Simulation summary

When RuTa on top of HfSiO4 is calculated with DFT-r2SCAN (remark: a learned potential made the glass; this method failed a lab check: effective work function on HfO₂), the eWF is 4.27 eV. We ran DFT-r2SCAN on BaHf on top of HfSiO4 (remark: a learned potential made the glass; this method failed a lab check: effective work function on HfO₂) and found that its eWF is 3.59 eV. When Ti3Pt on top of Al2O3 is calculated with DFT-r2SCAN (remark: a learned potential made the glass; this method failed a lab check: effective work function on HfO₂), the eWF is 3.80 eV. When MgY on top of HfSiO4 is calculated with DFT-r2SCAN (remark: a learned potential made the glass; this method failed a lab check: effective work function on HfO₂), the eWF is 3.61 eV.